Computed values

## Pt$_{9}$AuGa$_{2}$ [P4/mmm]
r²SCAN results
real part of the dielectric function at 633 nm: -5.5
imaginary relative permittivity (2nk) at 633 nm: 33

## HfNiAu [Cmcm]
r²SCAN results
real part of the dielectric function at 633 nm: 14
imaginary relative permittivity (2nk) at 633 nm: 12

## EuPd2Si2 [I4/mmm]
r²SCAN results
real part of the dielectric function at 633 nm: -8.8
imaginary relative permittivity (2nk) at 633 nm: 8.9

## Y$_{3}$Ni$_{6}$Sn$_{5}$ [Immm]
r²SCAN results
real part of the dielectric function at 633 nm: -0.57
imaginary relative permittivity (2nk) at 633 nm: 14

## AgIn2GaSn [P4/nmm]
r²SCAN results
real part of the dielectric function at 633 nm: -40
imaginary relative permittivity (2nk) at 633 nm: 21

## MgAgIn [I4mm]
r²SCAN results
real part of the dielectric function at 633 nm: -9.4
imaginary relative permittivity (2nk) at 633 nm: 31

## IrGe$_{4}$ [Ccce]
r²SCAN results
real part of the dielectric function at 633 nm: 7.7
imaginary relative permittivity (2nk) at 633 nm: 23

## ReFeP [Pnma]
r²SCAN results
real part of the dielectric function at 633 nm: 9.7
imaginary relative permittivity (2nk) at 633 nm: 38

## ScHf6N8 [Fm-3m]
r²SCAN results
real part of the dielectric function at 633 nm: -0.47
imaginary relative permittivity (2nk) at 633 nm: 2.9

## CaAg$_{2}$Zn$_{2}$ [I4/mmm]
r²SCAN results
real part of the dielectric function at 633 nm: -18
imaginary relative permittivity (2nk) at 633 nm: 8.5

## Sc$_{3}$Ag$_{8}$ [C2/m]
r²SCAN results
real part of the dielectric function at 633 nm: -2.5
imaginary relative permittivity (2nk) at 633 nm: 15

## Ca$_{6}$ZnGa$_{5}$ [Cmmm]
r²SCAN results
real part of the dielectric function at 633 nm: -10
imaginary relative permittivity (2nk) at 633 nm: 12

## TmNiGa$_{2}$ [Cmcm]
r²SCAN results
real part of the dielectric function at 633 nm: -3.0
imaginary relative permittivity (2nk) at 633 nm: 25

## Au$_{4}$GaSn [C2/m]
r²SCAN results
real part of the dielectric function at 633 nm: -15
imaginary relative permittivity (2nk) at 633 nm: 18

## HfMn [Pm$\bar{3}$m]
r²SCAN results
real part of the dielectric function at 633 nm: -0.61
imaginary relative permittivity (2nk) at 633 nm: 6.5

## Ca$_{8}$CuGa$_{2}$ [C2/m]
r²SCAN results
real part of the dielectric function at 633 nm: -5.1
imaginary relative permittivity (2nk) at 633 nm: 12

## CaLaIr$_{2}$Al [Imm2]
r²SCAN results
real part of the dielectric function at 633 nm: 1.5
imaginary relative permittivity (2nk) at 633 nm: 14

## Ba$_{2}$Ag$_{6}$ZnGa [R$\bar{3}$m]
r²SCAN results
real part of the dielectric function at 633 nm: -11
imaginary relative permittivity (2nk) at 633 nm: 15

## TiTaMn2 [P4/mmm]
r²SCAN results
real part of the dielectric function at 633 nm: 18
imaginary relative permittivity (2nk) at 633 nm: 25

## CaAg$_{4}$Al$_{6}$ [P$\bar{6}$m2]
r²SCAN results
real part of the dielectric function at 633 nm: -14
imaginary relative permittivity (2nk) at 633 nm: 23

## La2AgAu [Pmn21]
r²SCAN results
real part of the dielectric function at 633 nm: -8.1
imaginary relative permittivity (2nk) at 633 nm: 13

## CaSc$_{2}$ [P4/nmm]
r²SCAN results
real part of the dielectric function at 633 nm: -7.8
imaginary relative permittivity (2nk) at 633 nm: 12

## Hf$_{2}$Ni$_{2}$Rh$_{4}$B [I4/mmm]
r²SCAN results
real part of the dielectric function at 633 nm: 13
imaginary relative permittivity (2nk) at 633 nm: 28

## Y$_{2}$Rh$_{5}$InAl$_{2}$ [P4/mbm]
r²SCAN results
real part of the dielectric function at 633 nm: -5.0
imaginary relative permittivity (2nk) at 633 nm: 19

## MnCuGa [P63/mmc]
r²SCAN results
real part of the dielectric function at 633 nm: 3.9
imaginary relative permittivity (2nk) at 633 nm: 21

## La$_{2}$Ni$_{3}$Si [P6$_{3}$/mmc]
r²SCAN results
real part of the dielectric function at 633 nm: 1.3
imaginary relative permittivity (2nk) at 633 nm: 30

## LaYNi$_{2}$Si$_{4}$ [Amm2]
r²SCAN results
real part of the dielectric function at 633 nm: 2.7
imaginary relative permittivity (2nk) at 633 nm: 17

## Sc$_{5}$MgZn$_{6}$ [Immm]
r²SCAN results
real part of the dielectric function at 633 nm: 2.9
imaginary relative permittivity (2nk) at 633 nm: 16

## MgAgZn [P-6m2]
r²SCAN results
real part of the dielectric function at 633 nm: -15
imaginary relative permittivity (2nk) at 633 nm: 12

## Pd$_{14}$AgBi [P4/mmm]
r²SCAN results
real part of the dielectric function at 633 nm: -12
imaginary relative permittivity (2nk) at 633 nm: 20

## Ni$_{2}$IrZn [Pmm2]
r²SCAN results
real part of the dielectric function at 633 nm: -10
imaginary relative permittivity (2nk) at 633 nm: 24

## Pd$_{3}$ZnIn$_{2}$ [P4/mmm]
r²SCAN results
real part of the dielectric function at 633 nm: -7.1
imaginary relative permittivity (2nk) at 633 nm: 3.7